First-principles data

CH3OH(ads) → CH3O(ads) + H(ads) on ε-TaN(10-11) (N termination) | optB88-vdW//rev-vdW-DF2 (remark: the same calculation in rev-vdW-DF2 missed its lab check) | forward activation barrier from the adsorbed reactant 0.20 eV | energy of the activated complex relative to the reactant in the gas phase -1.34 eV
reaction CH2(a) → CH(a) + H(a) on Al-terminated γ-TiAl(110) | RPBE//rev-vdW-DF2 | forward activation barrier from the adsorbed reactant 0.50 eV
reaction Ni(CH2CCH2)* → Ni* + CH2CCH2* on Si-terminated NiSi2(111) | optB88-vdW//rev-vdW-DF2 (remark: the same calculation in rev-vdW-DF2 missed its lab check; the saddle has no imaginary mode on a rigid slab) | forward activation barrier from the adsorbed reactant 0.21 eV
the reaction CoH(PF2)(PF3)* → Co(PF2)(PF3)* + H* on Al/Co-terminated CoAl(110) | optB88-vdW//rev-vdW-DF2 (remark: the same calculation in rev-vdW-DF2 missed its lab check) | forward activation barrier from the adsorbed reactant 0.15 eV
AlBr3* → AlBr2* + Br* on W(110) | optB88-vdW//rev-vdW-DF2 (remark: the same calculation in rev-vdW-DF2 missed its lab check; a pose with a barely broken bond is lower) | forward activation barrier from the adsorbed reactant 0.01 eV
reaction Ti(N(CH3)2)3* → Ti(N(CH3)2)2* + N(CH3)2* on Si-terminated C49-TiSi2(021) (axes a < c < b) | optB88-vdW//rev-vdW-DF2 (remark: the same calculation in rev-vdW-DF2 missed its lab check) | forward activation barrier from the adsorbed reactant 0.14 eV
*SiBrCl3 → *SiBrCl2 + *Cl on Mo3Si(110) (Si-terminated) | rev-vdW-DF2 (remark: this method missed its lab check; an adsorbed state has a lower form, perhaps behind a barrier; DFT didn't follow the whole path) | forward activation barrier from the adsorbed reactant 0.17 eV
reaction vtms* → Si(CH3)2(CHCH2)* + CH3* on Al-terminated θ-CuAl2(001), vtms: vinyltrimethylsilane, SiC5H12 | r2SCAN+rVV10//rev-vdW-DF2 (remark: the same calculation in rev-vdW-DF2 missed its lab check) | forward activation barrier from the adsorbed reactant 1.94 eV | energy of the activated complex relative to the reactant in the gas phase 0.24 eV
SiCl2* → SiCl* + Cl* on Rh(211) | RPBE//rev-vdW-DF2 | forward activation barrier from the adsorbed reactant 0.02 eV | energy of the activated complex relative to the reactant in the gas phase -2.79 eV
I abstraction from adsorbed cyclo[C(CH2CH3)(SiI2)CHCHCHCH] giving adsorbed cyclo[C(CH2CH3)(SiI)CHCHCHCH] and adsorbed I on Ni-terminated δ-Ni2Si(100) (b < a < c setting) | r2SCAN+rVV10//rev-vdW-DF2 (remark: the same calculation in rev-vdW-DF2 missed its lab check) | forward activation barrier from the adsorbed reactant 0.20 eV
elementary step CH2CH* + * → CH2* + CH* on Co(0001) | optB88-vdW//rev-vdW-DF2 (remark: the same calculation in rev-vdW-DF2 missed its lab check) | forward activation barrier from the adsorbed reactant 0.85 eV
CH3NCH* → CH3NC* + H* on Cu(111) | RPBE//rev-vdW-DF2 | forward activation barrier from the adsorbed reactant 0.77 eV